DFT results

Calculations on In3AlP3N (space group Pmm2) with MACE-MPA-0 (machine-learned potential) yield a lowest Γ-point phonon frequency excluding acoustic modes (imaginary reported as negative) of 59.08 cm⁻¹.